crystal; symmetry; theory; resistivity times mean free path along worst axis [×10⁻¹⁶ Ω m²]
orthorhombic Y2Zn3Ge; Fmmm, no. 69; r2SCAN; 25.3